Simulation summary

Ba5Bi2O2 [C2/m] by r²SCAN -> electron band mass 0.74 mₑ
Zn2CdIn3P3Se3 [#8] by PET-MAD-S 1.6 (machine-learned potential) -> bulk modulus B 59 GPa
HgZn2S2Te [P3m1], Se substituting for S (site 2 of 4), 25% Se by DFT-LDA -> calculated E_gap (HOMO-LUMO) 0.000 eV
Cd3Zn2SeTe4 [Imm2] by GGA-PBEsol -> E_f -0.41 eV per atom
YAu3Ga2 [#12], (100) surface plane, 15.2 Å slab by r²SCAN -> ⟨dNN⟩ 2.653 angstrom, slab thickness between the outermost nuclei 14.38 angstrom, minimum interatomic distance 2.523 angstrom
MgYScAl [F-43m] by PET-OMAD-S (machine-learned potential) -> longitudinal sound speed in the polycrystalline material 5.396 km/s, transverse acoustic velocity vT in polycrystalline form 3.131 km/s, θD from elastic constants 367.8 K
Hf2NiAg3 [#99], (110) surface plane, 9.7 Å slab by GGA-PBEsol -> work function φ 4.48 eV
2H ε-GaSe, B substituting for Se (B_Se) (site 1 of 2), 1 out of 16 by r²SCAN+rVV10 -> ΔE_sub 4.25 eV